Calculated properties

crystal  space group  method  remark  energy of mixing from InGaTe2 and InGaSe2 in the P2/m structure [meV/atom]
GaInTeSe  No. 10  LDA  doubtful: it includes the strain energy of another functional's geometry  34.76
Ga₃In₃TeSe₅  No. 6  LDA  doubtful: it includes the strain energy of another functional's geometry  12.01